Simulation summary

[PBEsol+SOC] GdIn4 (space group P21/m, monoclinic): N(E) within ~0.2 eV of EF = 0.599 states/eV per atom, largest local magnetic moment (spin contribution) = 6.766 μB, magnitude of the largest atomic orbital magnetic moment = 0.089 μB
[DFT-PBEsol] A15 V3Au (space group Pm-3n, cubic), biaxially strained by +1.5% in the (111) plane: N(E) within ~0.2 eV of EF = 1.740 states/eV per atom, total energy per atom referenced to zero strain = 4.295 meV per atom, mean in-plane normal stress in the tension-positive convention = 3.449 GPa
[DFT-r2SCAN] V4AuAlGe2 (space group P-6m2, hexagonal): N(E) within ~0.2 eV of EF = 0.975 states/eV per atom
[DFT-PBEsol] Zr3Ir2RhAl3 (space group P-62m, hexagonal): N(E) within ~0.2 eV of EF = 0.531 states/eV per atom
[mBEEF] NbWCr2 (space group Fm-3m, cubic): N(E) within ~0.2 eV of EF = 0.674 states/eV per atom, average Fermi velocity = 5.097 10⁵ m/s
[DFT-PBEsol] ScIrNiGe2 (space group I-4m2, tetragonal), keeping the ScCoNiGe2 lattice: N(E) within ~0.2 eV of EF = 0.629 states/eV per atom
[DFT-PBEsol] Rh5Co (space group P-3m1, trigonal), biaxially strained by +1% in the (0001) plane: N(E) within ~0.2 eV of EF = 1.313 states/eV per atom, spin polarization P close to the Fermi level = -7.56 %, largest local magnetic moment (spin contribution) = 1.698 μB, magnetocrystalline anisotropy energy (positive for an easy axis) = 0.023 meV per atom, magnetocrystalline anisotropy energy per unit volume (positive values favor an easy axis) = 0.273 MJ/m³, orbital magnetic moment of the most magnetic element = 0.102 μB
[LDA (VWN)] CaMnO2 (space group P4/mmm) (remark: not the ground state): N(E) within ~0.2 eV of EF = 0.358 states/eV per atom, average Fermi velocity = 2.614 10⁵ m/s, spin polarization P close to the Fermi level = -53.65 %, largest local magnetic moment (spin contribution) = 2.972 μB
[SG4] SrIr2P2 (space group I4/mmm, tetragonal), +3% uniaxial deformation along [110], cell otherwise fixed: N(E) within ~0.2 eV of EF = 0.406 states/eV per atom, total energy per atom referenced to zero strain = 14.93 meV per atom, longitudinal stress in uniaxial tension (+) or compression (−) = 8.359 GPa
[DFT-r2SCAN] Ce3ZnN (space group P4/mmm, tetragonal): N(E) within ~0.2 eV of EF = 1.766 states/eV per atom
[DFT-r2SCAN] Ti4CuAl (space group P4/mmm, tetragonal), biaxially strained by -1.5% in the (110) plane: N(E) within ~0.2 eV of EF = 0.795 states/eV per atom, total energy per atom referenced to zero strain = 4.353 meV per atom, mean in-plane normal stress in the tension-positive convention = -2.719 GPa
[DFT-HSE06] MgAuSb (space group P63mc, hexagonal): N(E) within ~0.2 eV of EF = 0.160 states/eV per atom